crystal	symmetry	method	remark	result
Nb₃SbS₆	R3m, No. 160	r²SCAN+rVV10	the magnetic order is undecided	maximum on-site magnetic moment 0.10 μ_B; magnitude of the spin polarisation of the Fermi-level density of states 5 %; min(E_non-FM) − EFM 4 meV per magnetic atom
CaMgMn₂Ge₂	P4mm, No. 99	r2SCAN	-	maximum on-site magnetic moment 3.76 μ_B; spontaneous magnetization 0.00 T; magnitude of the spin polarisation of the Fermi-level density of states 0.00 %; min(E_non-FM) − EFM -234 meV per magnetic atom
Ru3Au5	Cmcm	r2SCAN	the magnetic order is undecided	maximum on-site magnetic moment 0.42 μ_B; spontaneous magnetization 0.00 T; magnitude of the spin polarisation of the Fermi-level density of states 0.00 %; min(E_non-FM) − EFM 0.0 meV per magnetic atom
Mo₂Mn₂C	Fd3̄m, No. 227	r2SCAN	-	maximum on-site magnetic moment 3.36 μ_B; spontaneous magnetization 0.42 T; magnitude of the spin polarisation of the Fermi-level density of states 5 %
Ca₂La₄Ni₃N₆	I4mm, No. 107	r2SCAN	-	maximum on-site magnetic moment 0.66 μ_B; spontaneous magnetization 0.00 T; magnitude of the spin polarisation of the Fermi-level density of states 0.00 %; min(E_non-FM) − EFM -14 meV per magnetic atom
Rh₂Nb₄O₁₅	C2/c, No. 15	r2SCAN	-	maximum on-site magnetic moment 0.64 μ_B; spontaneous magnetization 0.00 T; min(E_non-FM) − EFM -82 meV per magnetic atom
CoPb	P4/nmm	r2SCAN	the magnetic order is undecided	maximum on-site magnetic moment 1.95 μ_B; spontaneous magnetization 0.49 T; magnitude of the spin polarisation of the Fermi-level density of states 33 %; min(E_non-FM) − EFM 0.0 meV per magnetic atom
V2GaSn	I4/mcm	r2SCAN	-	maximum on-site magnetic moment 2.14 μ_B; spontaneous magnetization 0.00 T; magnitude of the spin polarisation of the Fermi-level density of states 0.00 %; min(E_non-FM) − EFM -226 meV per magnetic atom